Calculated properties

orthorhombic barium indate, T = 600 K; r²SCAN; phonon thermal conductivity along the a axis: 1.6 W/mK; phonon thermal conductivity along b: 1.5 W/mK; lattice thermal conductivity κ_l in the c direction: 1.6 W/mK
Cd₂TeS (No. 122), T = 300 K; r2SCAN+rVV10; lattice heat conductivity: 3.8 W/mK; isotopically pure κ_ph: 3.8 W/mK; phonon thermal conductivity for a grain size of 100 nm: 1.8 W/mK; thermal diffusivity due to phonons: 2.8 mm²/s; constant-volume heat capacity: 1.34 MJ/(m³ K); heat-capacity-weighted anharmonic phonon linewidth as a percentage of frequency: 1.9